| Crystal | System | Method | Remark | Result |
|---|---|---|---|---|
| clean Ir(111) | Br atom (in Br2Si; bonded to Si) of reacted SiBr4 (split into Br2Si (on Ir) and 2 × Br (on Ir)), surface concentration Γ = 0.98 nm⁻² | RPBE ΔSCF on r2SCAN+rVV10 geometries | not checked against measurements; other products may be lower | BE(Br 3d5/2) + Φ(adsorbate-free surface) − BE(Br 3d5/2, Br bonded to Si in SiBr4 gas) -1.92 eV |
| hydroxylated α-Al2O3(0001), with 15.3 bridging OH per nm² | Br atom (bonded to B; accepting 2 H bonds from O; one of 3 alike) of intact adsorbed BBr3, coverage 0.73 per nm² | HSE06 ΔSCF on r2SCAN+rVV10 geometries | not checked against measurements; a bond of the surface opens | ΔEB(Br 3d5/2) relative to B-bonded Br in BBr3 gas -3.21 eV |
| bare Cu(111) | Br atom (bonded to B, and to Cu of the surface; one of 3 alike) of intact adsorbed BBr3, coverage 1.14 per nm² | RPBE ΔSCF on r2SCAN+rVV10 geometries | not checked against measurements; at best metastable, as a reacted form is lower | BE(Br 3d5/2) + Φ(adsorbate-free surface) − BE(Br 3d5/2, Br bonded to B in BBr3 gas) -2.61 eV |
| OH-terminated α-cristobalite SiO2(101) bearing 4.9 single Si–OH groups per square nanometer | Br atom (in Br2HHfS; bonded to Hf; one of 2 alike) of the adsorbed product of the step O-HfBr3* + H2S → O-HfBr2(SH)* + HBr (earlier: HfBr4 binds at O-H and loses Br as HBr), surface concentration Γ = 0.61 nm⁻² | r2SCAN ΔSCF on r2SCAN+rVV10 geometries | not checked against measurements; the product may have lower forms | ΔEB(Br 3d5/2) relative to Hf-bonded Br in HfBr4 gas -1.36 eV; Br 3d5/2 initial-state shift vs. Hf-bound Br in HfBr4(g) -0.80 eV; electronic relaxation part of the bromine 3d5/2 XPS shift, referenced to Br attached to Hf in HfBr4 vapour -0.56 eV |